bare Ru(0001) versus amorphous SiO2 with 4.1 OH per nm², initial uptake of dicarbonyl(cyclopentadienyl)(ethyl)ruthenium after the inhibitor (dimethylamino)trimethylsilane (100 Pa; a full layer wherever it stays), precursor at 10 Pa; transition-state theory on rev-vdW-DF2//r²SCAN+rVV10 (no better than guessing on published processes) (remark: this method missed its lab check on sticking probabilities; first steps on ideal surfaces, not a film's selectivity; one patch of a glass that a learned potential made; the slab has a lower form; this approach missed its lab check on selectivity; uptake on Ru(0001) is rough; uptake on SiO2 may be too high); log10 of the ratio of the uptake rate on Ru(0001) to that on SiO2 at 150 °C 32.0; log10 of the ratio of the uptake rate on Ru(0001) to that on SiO2 at 250 °C 25.9